At the r2SCAN level, CsLaTa2O7 in P4/mmm shows a D<sub>calc</sub> of 7.15 g/cm^3, an energy relative to competing phases of 1 meV per atom and an E<sub>coh</sub> per atom of 6.89 eV atom⁻¹.